Task: estimate the DD-PBE0 on HSE06 geometries result for Ba on Hf's site next to W on Hf's site in monoclinic HfO2 (P21/c) (charge +1, spin 1/2, about C1 symmetry, nucleus: Hf with 7 O at 1.97 to 2.62 Å, 2.25 Å from the atom with the most spin) (remark: a lower, rearranged state exists; the isotropic part lacks core polarization).
Answer: isotropic ¹⁷⁷Hf hyperfine coupling a -22.6 MHz and axial ¹⁷⁷Hf hyperfine coupling b (A∥ = a + 2b) 0.51 MHz